Compound, Symmetry, Case, Method, Result
Hf2RuGe2, P4/mbm, "(100) surface, 6.4 Å film", DFT (r2SCAN), mean NN distance 2.620 Å; slab thickness between the outermost nuclei 5.560 Å; minimum distance between any two atoms 2.487 Å
Au2Cu3InSn6, R-3, "(11-20) surface, 11.2 Å film", hybrid DFT (HSE06), theoretical energy gap 0.0 eV
Fe2Ca2Ge2N, C2/m, "(0 1 0) slab, t_film = 7.9 Å", DFT (r2SCAN), work function φ 3.8 eV
Ca3Mg7In4, P-1, "neutral H interstitial, 28-atom cell", hybrid DFT (HSE06), DOS within ~0.4 eV of E_F 0.363 states/eV per atom
Mn3Sn, -, "(10-10) film, about 9 Å thick", HSEsol, magnetization M 2.7 μ_B/atom
CdLiCsTe2, I-4m2, -, r2SCAN+SOC, hole effective mass (harmonic mean over directions) 0.455 m₀
Al5Cu7Ti, C2, -, DFT (r2SCAN), lattice parameter a 9.698 Å; b-axis lattice constant 8.435 Å; unit-cell parameter c 4.871 Å
SrZnSn2, P21/m, -, PET-OMat-S (machine-learned potential), E_form -0.4 eV/atom